Calculations on Ti8C3O3N [R-3m, No. 166] with r2SCAN yield a width of hyperbolic range of 0.00 eV and a mean interband ε2 from 800 to 2500 nm of 36.